In3Mo4Se8 [#166] / r2SCAN / ρ: 6.63 g/cm^3 / ΔE vs. competing phases: 103 meV per atom / cohesive energy: 3.87 eV/atom / electronic DOS g(EF): 0.42 per eV per atom
2H delafossite AlCuO2 / r2SCAN / ρ: 5.14 g/cm^3 / ΔE vs. competing phases: -27 meV per atom / cohesive energy: 5.58 eV/atom; vs observed: AlCuO2 (rhombohedral, R-3m): density = 5.104 g/cm³ (X-ray)
AsSiV6 [#210] / r2SCAN+rVV10 / ρ: 6.61 g/cm^3 / ΔE vs. competing phases: -4 meV per atom / cohesive energy: 5.21 eV/atom / electronic DOS g(EF): 1.11 per eV per atom
CaMgMn2O4 [#59] / r2SCAN / ρ: 3.81 g/cm^3 / cohesive energy: 5.11 eV/atom
BF7S [#197] / r2SCAN+rVV10 / ρ: 1.31 g/cm^3 / ΔE vs. competing phases: 33 meV per atom / cohesive energy: 4.09 eV/atom
AlAsGe2Si2 [#156] / r2SCAN / ρ: 3.83 g/cm^3 / ΔE vs. competing phases: 58 meV per atom / cohesive energy: 4.08 eV/atom
B2Co3Dy [#191] / r2SCAN / ρ: 9.38 g/cm^3 / ΔE vs. competing phases: 20 meV per atom / electronic DOS g(EF): 0.32 per eV per atom
Ir2Li2NiZn [#8] / r2SCAN / ρ: 11.22 g/cm^3 / cohesive energy: 4.13 eV/atom / electronic DOS g(EF): 0.566 per eV per atom